In the lab, Pb3O4 (P42/mbc) shows a formation enthalpy of -718.4 kJ/mol (298.15 K). According to revPBE+D3, lead oxide (Pb3O4) [P42/mbc] has a formation energy of -0.98 eV per atom.
Experimentally, Mo3Si (Pm-3n) has a = 4.89 Å (cubic). According to PBE, A15 Mo3Si [Pm-3n] has a lattice constant a of 4.906 Å.
According to r2SCAN, BaLa2ZnO5 [I4/mcm] (remark: of the electrons alone, at long wavelengths) has a refractive index of 2.11 and a birefringence of 0.0288.
At the r²SCAN+U level, MnGeO3 [Pbca] shows a formation energy of -1.99 eV per atom.
According to PBE, jamesonite (FePb4Sb6S14) (remark: in its own antiferromagnetic order) has a magnetic moment of 0.00 μB per atom.
At the HSE06 level, Hf5Sn3 [P63/mcm] shows a formation energy of -0.46 eV per atom.
According to PBE0, Hg7InS6Cl5 [P-1] (on the r2SCAN+rVV10 structure) has a calculated least direct gap of 3.22 eV.
Experiment gives HgIn2Se4 (I-4) a = 5.75, c = 11.7 Å (defect chalcopyrite, 298 K). According to vdW-DF2, HgIn2Se4 [I-4] has a lattice constant a of 6.162 Å and a lattice constant c of 12.089 Å.